Calculated properties

gray As (space group R-3m, rhombohedral), two-dimensional structure, 2 monolayers by rVV10 => VBM depth below vacuum 4.8 eV
Br1 Cu1 O2(11-20) (space group R-3m, rhombohedral), 4.7 Å thin film by HSE06 => theoretical band gap 0.0 eV
Ga7As6Sb (space group Cm), S substituting for As (site 1 of 3), 1 in 12 by PBEsol => theoretical energy of the lowest unoccupied state relative to the highest occupied state 0.000 eV
As3 Ga2 In1(110) (space group C222_1, orthorhombic), 11.0 Å thin film by HISS (remark: doubtful: it includes the strain energy of another functional's geometry) => surface energy per unit area 1.0 J m⁻²
Nb3 Rh7 (space group C2/m, monoclinic) by SevenNet-0 (machine-learned potential) => Voigt–Reuss–Hill shear modulus 42.03 GPa, isotropic Young's modulus in the Voigt–Reuss–Hill (VRH) scheme 118.9 GPa, Poisson's ratio (Voigt–Reuss–Hill average) 0.414, polycrystalline longitudinal sound velocity 5.137 km/s, shear sound speed (polycrystalline) 1.967 km/s, ΘD (elastic) 267.7 K
Pt2 Sc1 Si1(010) (space group Cmcm, orthorhombic), 14.6 Å thin film by PBEsol => surface energy per unit area 2.0 J m⁻²
Hf2CN (space group Pmm2), S substituting for N (site 3 of 4), 1 in 8 by r2SCAN => DOS near EF (about ±0.4 eV) 0.203 states/eV per atom
B1 Ga3 P4 (space group Amm2, orthorhombic), neutral P self-interstitial, supercell size: 32 atoms by DD-PBE0 => theoretical max. energy gap near EF 0.311 eV, theoretical energy of the lowest unoccupied state relative to the highest occupied state 0.000 eV
Pd1 S1 Se1 (space group P3m1, trigonal), two-dimensional structure, 1 layer thick by HSE06+D3(BJ) (remark: doubtful: this k-mesh is coarse for a metal) => conduction band minimum below the vacuum level 4.5 eV
In3Se4 (space group R-3m), sheet, 2 layers by PBEsol+D3(BJ) (remark: doubtful) => vacuum work function 5.1 eV
ZrTa2 (space group P63/mmc), (10-10) surface, 9.6 Å film by HISS (remark: doubtful: it includes the strain energy of another functional's geometry) => surface energy per unit area 2.0 J m⁻²
Cd3 Mg2 S1 Te4(100) (space group Imm2, orthorhombic), 6.7 Å thin film by HSE06 => VBM depth below vacuum 6.1 eV